DFT results

In experiments on unstrained Ag (Fm-3m), the plasma energy is 9.2 eV (optical constants), the plasma energy is 9.01 eV and the plasma energy is 9.1 eV (Drude model parameter). With r2SCAN, we obtain for face-centered cubic Ag (+0.8% uniaxial strain along [111]) a DOS within ~0.2 eV of E_F of 0.258 states/eV per atom, a Fermi velocity averaged over the Fermi surface of 14.72 10⁵ m/s, a direction-averaged ω_p of 9.314 eV, an in-plane Drude plasma frequency of 9.325 eV, an intraband plasma energy for polarisation parallel to the c axis of 9.292 eV and a direction-averaged ρλ of 8.536 10⁻¹⁶ Ω m².
Calculations on MgBi2O6 (space group P42/mnm) (+1% uniaxial strain along [001]) with AM05 yield an E(ε) − E(0) of 0.755 meV atom⁻¹ and a σ (uniaxial, tension positive) of 2.019 GPa.
With PBEsol, we obtain for KRb3SeTe (space group R3m) a transverse elastic wave velocity in the polycrystal of 1.391 km/s and a Debye temperature from elastic wave velocities of 130.6 K.
Calculations on Ni8Sn (space group I4/mmm) (-3% biaxial strain in the (001) plane) with r2SCAN yield a lattice strain Δd/d_0 of the (001) planes of 3.385 %.